Computed values

Y6GaBi2 (P-62m), (11-20)-oriented surface, top layer 2 Y, then GaBi2 by r²SCAN+rVV10 => work function Φ 2.9 eV
LaNi3In6 (Pmmn), (010)-oriented surface, top layer Ni, then half a layer of In, half a layer of In and LaNiIn2 by r²SCAN => work function Φ 3.9 eV
Ba2InIrO6 (C2/m), (001) surface, ending in half a plane of In over BaO by r²SCAN => work function Φ 4.1 eV
NdNiGe3 (Cmmm), (131) surface, ending in NiGe3 over 2 Nd by r²SCAN => work function Φ 3.9 eV
Sc2Fe3Al (P6_3/mmc), (10-11)-oriented surface, top layer half a layer of Al, then ScFe by r²SCAN => work function Φ 3.3 eV
rock-salt YP (Fm-3m), (110) surface, ending in half a plane of YP over YP by r²SCAN => work function Φ 4.0 eV
Ca2Pd2Al (C2/c), (100)-oriented surface, top layer Ca, then Pd by r²SCAN => work function Φ 3.1 eV
Sc5Si3 (P6_3/mcm), (0001)-oriented surface, top layer Sc3Si3, then 2 Sc by r²SCAN => work function Φ 4.2 eV
Li2AuGe (F-43m), (100)-oriented surface, top layer LiAu, then LiGe by r²SCAN => work function Φ 3.2 eV
La4Au3Ge (Pmm2), (001) surface, ending in La over Ge by r²SCAN => work function Φ 2.5 eV
Ba3Sc2TaO9 (P-3m1), (0001) surface, ending in half a plane of Sc over BaO3 by r²SCAN => work function Φ 3.6 eV
DyCu4Ag (F-43m), (100)-oriented surface, top layer Ag, then 2 Cu by r²SCAN => work function Φ 4.3 eV